Q: What does DFT-r2SCAN give for In2O3 (Ia-3) doped with hafnium to 9.5×10²⁰ cm⁻³ (3.12% of the indium sites) (periodic array of neutral dopants, site beside 6 O, at the undoped r2SCAN lattice, site symmetry 2) (remark: not checked against measurements; another form is close in energy, and other methods may prefer it)?
A: The ⟨dNN⟩ around Hf is 2.099 Å, the length of the shortest bond to hafnium is 2.051 Å, the largest distance from Hf to a nearest neighbor is 2.171 Å, the displacement of the Hf atom from its ideal lattice site is 0.00 Å, the average nearest-neighbor distance of the replaced atom in the undoped crystal is 2.189 Å and the average linear lattice strain if the cell were allowed to relax is 0.101 %.

Q: What does DFT-HSE06 give for a vacancy of Sn beside a vacancy of S in free-standing monolayer 1T-SnS2 (remark: an unsure charge correction; a charge is only barely stable; such values missed their lab check)?
A: The (0/2−) defect level above the top of the valence band is 2.44 eV, the (0/2−) defect level below the bottom of the conduction band is 0.08 eV and the defect level ε(0/-2) with respect to the vacuum level is -5.00 eV.

Task: estimate the CCSD(T)//ωB97X-D3(BJ) result for gaseous RuHF (name: fluorohydridoruthenium) (remark: not checked against measurements).
Answer: first VDE of the corresponding monoanion 1.99 eV

Task: estimate the r2SCAN-D4//ωB97X-D3(BJ) result for the product complex of the gas-phase abstraction TiF4 + SiH3 → TiF3 + SiH3F (doublet) (remark: not checked against measurements).
Answer: ΔH(298 K) relative to separated reactants -60.2 kJ/mol

Q: What does DFT-HSE06 give for a missing N atom near the SiO2-on-Si3N4 interface (d = 3.6 Å from interface 2 into a-Si3N4, local coordination 3 × Si) (remark: one site in one model)?
A: The net spin moment, q = -1 is 0.00 μB and the shortest Si–Si internuclear distance across the vacancy with defect charge q = -1 is 3.03 Å.

Q: What does ωB97M-V//ωB97X-D3(BJ) give for the reactant complex of the gas-phase reaction HfI4 + Si(OH)3(Si(OH)3) → Hf(Si(OH)3)I3 + SiI(OH)3 (singlet; second reactant: a molecular model of an oxygen vacancy, which is an Si-Si bond; surface modeled: silica) (remark: not checked against measurements)?
A: The ΔH(298 K) relative to separated reactants is -133.5 kJ/mol.

Q: What does harmonic transition-state theory on RPBE//rev-vdW-DF2 give for the reaction RhCp(CO)2* → RhCp(CO)* + CO* on Rh(111) precovered with 10.2 O per nm² (slab cell with a surface area of 1.57 nm²) (remark: may be too fast, as any rise to the separated fragments isn't counted; the reactant is unbound in this method, so this means little)?
A: The log10 of the forward rate constant in s⁻¹ at 200 °C is 9.8, the log10 of the forward rate constant in s⁻¹ at 300 °C is 10.3 and the log10 of the forward rate constant in s⁻¹ at 400 °C is 10.6.

Q: What does DFT-r2SCAN give for an O atom (bonded to 1 In and 3 Zn; 3.88 Å from the defect) at interstitial H (charge -1; as a hydroxyl; nearest metals Zn at 2.2 Å, In at 2.4 Å, Zn at 2.5 Å, In at 2.6 Å and Zn at 2.6 Å) in amorphous In-Zn oxide (In:Zn = 1:3) (remark: such values missed their lab check; a learned potential made the glass; it may ionize in a larger cell; metals trap two of the electrons, and in HSE06 such forms are almost never as stable as charge +1; includes a lasting rearrangement of the glass; the sign means little, as η is near 1)?
A: The ¹⁷O quadrupolar coupling constant C_Q is 2.61 MHz and the electric field gradient asymmetry parameter is 0.96.

Q: What does transition-state theory on r2SCAN+rVV10 give for one Xe atom in organosilicate glass (SiCOH) with 25% of the bridging O atoms replaced by CH2 (Si32C16O48H32 supercell) (at the bottleneck of one simulation cell, in a ring of 10 Si, 3 C and 7 O atoms, centered 1.27 Å from the nearest atom of the unperturbed glass, shortest contact Xe–H 2.57 Å) (remark: not checked against measurements; the glass is a bond-switching model; may hold only below about 10^4 Pa; uncertain by an order of magnitude or more; a real film may be far more permeable)?
A: The log10 of that cell's dilute-gas permeability in mol/(m s Pa) at 25 °C is -47.9.

Q: What does HSE06 (partly with r2SCAN force constants) + T-matrix and Boltzmann transport give for a Fe_i center in α-aluminum oxide [R-3c, No. 167] (q = +2, defect density 1×10²⁰ cm⁻³, without phonon-carrier scattering, orientational average) (remark: the same calculation in r2SCAN missed its lab check on dopants that give free carriers; the defect's scattering is probably a little low)?
A: The phonon thermal conductivity at 200 K is 50.4 W m-1 K-1, the phonon thermal conductivity at 400 K is 21.7 W m-1 K-1 and the phonon thermal conductivity at 600 K is 14.6 W m-1 K-1.

Task: estimate the ωB97M-V//r2SCAN+rVV10 result for atomic O adsorbed on GaN(0001), with H on three in four of the top Ga atoms (surface concentration 0.95E14 cm-2) (remark: not checked against measurements; the slab has an unscreened polarization field; at best metastable, as a reacted form is lower in r2SCAN+rVV10; a bond of the surface opens).
Answer: binding energy to the surface (negative if bound) -1.95 eV and adsorption energy with respect to 1/2 O2(g) 0.72 eV

Q: What does scalar-relativistic MP2 give for an isolated pair of neutral Be and Ni atoms (lowest electronic state found, classical scattering by the repulsive part of the potential, by centre-of-mass energy) (remark: not checked against measurements; far from CCSD(T), as second order isn't enough)?
A: The momentum-transfer cross section at 100 eV is 1.61 Å², the momentum-transfer cross section at 300 eV is 0.891 Å², the momentum-transfer cross section at 1000 eV is 0.375 Å² and the momentum-transfer cross section at 3000 eV is 0.150 Å².

Q: What does harmonic transition-state theory on r2SCAN+rVV10//rev-vdW-DF2 give for Al(CH3)Br* → AlBr* + CH3* on Al/Sc-terminated Al3Sc(111) (remark: the same calculation in rev-vdW-DF2 missed its lab check on barriers)?
A: The log10 of the forward rate constant in s⁻¹ at 200 °C is -0.2, the log10 of the forward rate constant in s⁻¹ at 300 °C is 1.9, the log10 of the forward rate constant in s⁻¹ at 400 °C is 3.4 and the log10 of the site-normalized backward rate constant in s⁻¹ at unit coverages, 300 °C is 5.1.

Task: estimate the DFT-HSE06 result for a V_In center in ZB indium(III) phosphide (charge -2, spin 1/2, about C3v symmetry, nucleus: P with 4 In at 2.56 to 2.58 Å, 4.08 Å from the atom with the most spin, mean of 3 alike).
Answer: N↑ − N↓ in the atom's Voronoi cell 0.039 electrons, atomic s spin population ρs (PAW sphere) 0.002 electrons and Np↑ − Np↓ in the atom's PAW sphere 0.022 electrons

Q: What does vdW-DF2 give for H2S/TaC(100), clean surface (molecular adsorption, coverage 0.78 nm⁻²)?
A: The shortest bond length between an S atom of the adsorbate and an Ta atom of the surface is 2.83 Å.

Task: estimate the r2SCAN+rVV10 on rescaled PBEsol geometries result for the step running along the [010] direction on the (100) facet of molybdenum [Im-3m, No. 229] (vicinal model: unreconstructed (901), single-height steps, terrace width = 14.1 Å) (remark: rough, as it depends on the slab's thickness; such dipoles came out smaller than the few measured ones).
Answer: step dipole moment per repeat unit (positive when it reduces the work function) 0.002 D

Q: What does r2SCAN+rVV10 give for an inhibitor layer of imidazole (bound by imidazole → C3H3N2* + ½ H2) on clean tungsten (110) surface (in-plane cell area 1.48 nm²) (remark: this method missed its lab check on layers' densities and losses)?
A: The number of molecules per unit area at saturation (until sites run out or further molecules gain over 2.0 eV less than the first) is 6.1 molecules per nm².

Task: estimate the r2SCAN on r2SCAN+rVV10 geometries result for an N atom (in C9H24HfN3; bonded to 2 C and Hf) of the adsorbed product of the step Hf(NEtMe)4 → Hf(NEtMe)3* + NEtMe* on pristine (10-10)-oriented slab of wurtzite-phase ZnO (areal coverage of 0.75 per square nanometer) (remark: the product may have lower forms).
Answer: initial-state Bader charge of N (no core hole) -1.31 e, q_Bader(N) with the core hole (hole charge included) -1.21 e and increase in the adsorbate's Bader electron population with the core hole (an overestimate of the charge transfer) 0.26

Q: What does transition-state theory on rev-vdW-DF2//r2SCAN+rVV10 give for the reaction C5H4N* + H2O → pyridine + OH* at a full inhibitor layer of pyridine (bound by pyridine → C5H4N* + ½ H2; 4.7 per nm²) on clean copper (111) surface (cell footprint 1.48 nm², gas pressure set to 10 Pa) (remark: r2SCAN+rVV10 missed its lab check on layers' densities and losses; a higher saddle may lie on the way)?
A: The log10 of the site-normalised net rate (s⁻¹) at 150 °C, parallel reactions not considered is -7.6, the log10 of the site-normalised net rate (s⁻¹) at 250 °C, parallel reactions not considered is -6.0, the log10 of the site-normalised net rate (s⁻¹) at 350 °C, parallel reactions not considered is -4.9 and the log10 of the site-normalised net rate (s⁻¹) at 450 °C, parallel reactions not considered is -4.1.

Q: What does DFT-r2SCAN give for Al3Sc(111) / SiO2(0001) α-quartz (O-terminated) coincidence interface containing interstitial H (areal solute density 1/0.87 nm⁻², commensurate 3:4 surface cells, θ = 30°, ε(SiO2) = 1.7%, 1.7%) (remark: this method missed its lab check; an idealized interface, with no sites tried inside the SiO2; the partner has distorted; a lower structure may exist; the conductor would break within itself first; the fracture surfaces are metastable; the bare oxygen-rich face may have a lower form)?
A: The Rice-Wang strengthening energy per solute atom (positive = strengthening, negative = embrittling), solute remaining on the Al3Sc surface is 0.08 eV and the ΔW_sep/A, solute on the Al3Sc fracture surface is 0.01 J/m2.

Q: What does DFT-HSE06 give for a Ga_Si center in beta-silicon nitride (ground-state configuration in each charge state) (remark: not checked against measurements)?
A: The charge-state -1 relaxation volume, Fermi level pinned to the valence band edge is 6.7 Å³, the relaxation volume in charge state -1 with the Fermi level at the conduction band minimum is 4.5 Å³, the biaxial strain coefficient of the formation energy ((001) plane, tensile strain positive) in charge state -1, Fermi energy at the valence-band maximum is -150 meV/%, the strain sensitivity of the defect formation energy under [100] uniaxial tensile stress, signed minimum over orientations (q = -1, Fermi level at VBM) is -56 meV/% and the max. dE_f/dε over orientations (uniaxial stress ∥ [100], tensile ε > 0, q = -1, EF = E_VBM) is -24 meV/%.

Q: What does DFT-HSE06 give for the (N_O + Al_Si) complex in quartz (silicon dioxide) [P3221, No. 154] (charge +1, spin 1/2, about C1 symmetry, nucleus: Si with 3 O at 1.59 to 1.63 Å and 1 N at 1.82 Å, 1.82 Å from the atom with the most spin)?
A: The N↑ − N↓ in the atom's Voronoi cell is 0.008 electrons, the atomic s spin population ρs (PAW sphere) is -0.002 electrons, the Np↑ − Np↓ in the atom's PAW sphere is -0.004 electrons and the Nd↑ − Nd↓ in the atom's PAW sphere is 0.004 electrons.

Q: What does transition-state theory on rev-vdW-DF2//r2SCAN+rVV10 give for tetrakis(dimethylamido)hafnium adsorbed on a full inhibitor layer of 3-hexyne (bound by hexyne + H* → C6H11*; 2.7 per nm²) on amorphous TiO2 with 4.1 OH/nm² (cell footprint 1.46 nm², gas pressure set to 10 Pa) (remark: not checked against measurements; one patch of a glass that a learned potential made; with estimated vibrations)?
A: The log10 of the equilibrium fractional coverage by the intact molecule at 250 °C, ignoring reactions is -11.0.

Q: What does DFT-HSE06 give for an Ir_i center in zinc-blende gallium(III) arsenide [F-43m, No. 216] (net spin moment: 2 μB for charge +1, 1 μB for charge 0, metastable defect configuration for charge +1) (remark: the spin is unsure; such values missed their lab check)?
A: The luminescence band width at 0 K for capture of an electron by the defect with charge +1 is 0.08 eV.

Q: What does HISS give for interstitial oxygen in amorphous Ga2O3 (at the position where it settles into a peroxide moiety at charge 0, one O bridging Ga atoms at 1.93 and 1.96 Å, the other bridging Ga atoms at 2.03 and 2.12 Å) (remark: a learned potential made the glass; not checked against measurements, and a related check on crystals missed; a single hole may be bound too weakly; one site in one model; a lower form of another sort isn't counted)?
A: The effective Hubbard correlation energy U of the defect is -1.23 eV.

Q: What does HSE06 on r2SCAN geometries give for an O atom (of a hydroxyl; neighbours Ga at 1.86 Å (which has 4 O), Ga at 1.92 Å (6 O); H at 0.996 Å; 1.0 Å from the defect) at interstitial H (charge +1; as a hydroxyl; nearest metals Ga at 2.3 Å, Ga at 2.4 Å, Ga at 2.6 Å, Zn at 2.7 Å and In at 2.7 Å) in amorphous multicomponent oxide with In, Ga and Zn cations in a mole ratio of 2:2:1 (remark: such values missed their lab check; a learned potential made the glass)?
A: The ¹⁷O quadrupolar coupling constant C_Q is 5.86 MHz and the electric field gradient asymmetry parameter is 0.61.

Task: estimate the r2SCAN+rVV10 result for tetragonal (P42/nmc) Hf0.75Zr0.25O2 with Sr on 6.25% of the cation sites and compensating vacancies on 3.12% of the O sites (stress-free, one quasi-random Hf23Zr7Sr2O62 cell) (remark: this method missed its lab check; the tetragonal cell is distorted, and is tetragonal only on average; linear only in small fields).
Answer: mean static relative permittivity at constant strain 28.5, minimum principal static dielectric constant (clamped, constant strain) 26.0, intermediate principal static dielectric constant at constant strain 27.2 and highest principal component of the static clamped-strain permittivity 32.2

Q: What does r2SCAN+rVV10 give for a C atom (bonded to 3 H and C; 1.8 Å above the adsorbate-free surface's top heavy atom) of intact adsorbed C2H6 on Ir(111), with a quarter layer of O in fcc hollows (2×2) (coverage 0.98 per nm²)?
A: The length of the shortest carbon–hydrogen bond is 1.09 Å, the longest C–H bond is 1.13 Å and the d(C–C) is 1.51 Å.

Task: estimate the DFT-PBEsol result for the clean distorted cubic TaN(100) surface with an adsorbed Ti_6 cluster (most stable configuration found, no reaction with the surface) (remark: the same calculation in r2SCAN+rVV10 missed its lab check; a larger cell may hold a lower, longer shape; rests on an intact structure that is metastable against reacting with the surface; a soft, vacancy-free slab, unlike the real crystal).
Answer: binding energy per atom relative to isolated adatoms (positive = bound) 1.23 eV, reaction energy for cluster(N) → cluster(N−1) + isolated adatom, all adsorbed 1.81 eV, formation energy per atom with respect to bulk metal 0.33 eV, cohesive energy per atom of the adsorbed cluster, including its bonding to the surface, vs. free atoms (positive = bound) 5.49 eV, splitting energy into 4-atom + 2-atom adsorbed clusters 1.60 eV and splitting energy into 3-atom + 3-atom adsorbed clusters 2.63 eV

Q: What does DFT-PBEsol give for Co segregated to the coincidence interface between Cu(111) and Ru(0001) (one impurity atom per 0.72 nm², near-coincidence match of 13:12 surface cells, in-plane rotation 16.1°, misfit accommodated by straining the ruthenium -2.7% and -2.7%) (remark: the same calculation in r2SCAN missed its lab check; an idealized interface, with no sites tried inside the Ru; the conductor would break within itself first)?
A: The Rice-Wang ΔW_sep per solute, solute retained on the cleaved Ru surface (< 0 embrittling) is 0.89 eV.

Q: What does DFT-r2SCAN give for CdTe [F-43m] (in shear on (111) along [11-2], other stresses relaxed)?
A: The smallest cadmium–tellurium separation at maximum stress between atoms that were neighbours at zero strain is 2.83 Å and the maximum Cd–Te bond length at peak stress (bonds as defined in the unstrained crystal) is 2.95 Å.

Q: What does r2SCAN on r2SCAN+rVV10 geometries give for one triplet O2 molecule in SiO2 (amorphous, Si:OH = 6:1, model formula Si36O75H6) (lowest-energy site in one cell, centered 2.93 Å from the nearest atom of the pristine glass, shortest contact O–H 2.77 Å) (remark: not checked against measurements; the glass is a bond-switching model; the search can miss sites where the gas takes an electron or reacts)?
A: The dissolution energy (referenced to the free gas, negative if favorable) is -0.06 eV.